Simulation summary

Task: estimate the r2SCAN meta-GGA result for CaSn2Se4F2 (P-3m1, no. 164).
Answer: calculated E_g^dir 1.27 eV